First-principles data

| formula | symmetry | case | method | remark | result |
|---|---|---|---|---|---|
| Zr2TaSiC4(11-20) surface | P3m1, #156 | 6.8 Å film | DFT-r2SCAN | - | average nearest-neighbour interatomic distance 1.995 Å; separation of the film's two opposite outermost atomic planes 5.529 Å; shortest nearest-neighbor distance 1.811 Å |
| RuCu2Al3 | P4/mmm, #123 | neutral V_Ru, 24-atom cell | DFT-r2SCAN | doubtful | D(E) averaged from about 0.4 eV below to about 0.4 eV above E_F 0.269 states/eV per atom |
| Fe3Si | P63/mmc | In substituting for Si, 25% In | DFT-r2SCAN | - | D(E) averaged from about 0.4 eV below to about 0.4 eV above E_F 0.595 states/eV per atom; spin polarization ratio near the Fermi energy -33.68 %; total spin magnetic moment of the cell 30.07 Bohr magnetons; maximum local spin moment 2.624 Bohr magnetons |
| YFeB | P4/nmm, #129 | - | PBEsol+DMFT | - | largest lasting magnetic moment of any d shell in the paramagnetic regime 0.455 Bohr magnetons; largest instantaneous d-shell moment m_inst 1.765 Bohr magnetons |
| Ti2CGe | R-3m, #166 | neutral Ge_Ti, 28-atom cell, from the pure elements | DFT-HSE06 | doubtful: it includes the strain energy of another functional's geometry | ΔE_f 3.92 eV |
| Co2NiAg | P4/mmm, #123 | Zn_Ni, 1 in 8 | DFT-PBEsol | - | substitution energy E_sub -0.35 eV |
| iron tetraboride(10-10) surface | P63/mmc, #194 | 4.9 Å film | DFT-HSE06 | - | D(E) averaged from about 0.2 eV below to about 0.2 eV above E_F 0.157 states/eV per atom; spin polarization ratio near the Fermi energy -42.13 %; maximum local spin moment 2.837 Bohr magnetons |
| Ga8P5Sb3 | R3, #146 | neutral V_P (site 1 of 3), 32-atom cell, from the pure elements | MACE-MPA-0 (machine-learned potential) | - | ΔE_f 1.11 eV |
| hexagonal dichromium nitride | - | - | PBEsol+DMFT | - | largest lasting magnetic moment of any d shell in the paramagnetic regime 0.482 Bohr magnetons; largest instantaneous d-shell moment m_inst 2.064 Bohr magnetons |
| WRh2 | I41/amd | (001) surface, 17.2 Å film | SG4 | doubtful: it includes the strain energy of another functional's geometry | surface energy γ 3.55 J m-2 |
| PtSeTe | P-3m1, #164 | isolated sheet, 2 layers | vdW-DF-C09 | - | E_vac − E_F 5.12 eV |
| CdHg2ZnTe4 | P-4m2, #115 | neutral Hg_Zn, 32-atom cell, from the pure elements | DFT-r2SCAN | - | ΔE_f 0.68 eV |
| Sr2CaAg3 | P-3m1, #164 | - | DFT-PBEsol | - | D(E) averaged from about 0.4 eV below to about 0.4 eV above E_F 0.694 states/eV per atom |
| La2CoAlO6(11-20) surface | R-3, #148 | 5.4 Å film | r2SCAN+rVV10 | - | net magnetization 0.40 μB/atom |
| Li3UO4 | I4/mmm | - | PBEsol+U+SOC | - | maximum local spin moment 0.755 Bohr magnetons; maximum absolute local orbital moment 1.052 Bohr magnetons |
| stannite copper zinc germanium sulfide | - | Si_Ge, 1 in 5 | DFT-HSE06 | - | substitution energy E_sub -0.91 eV |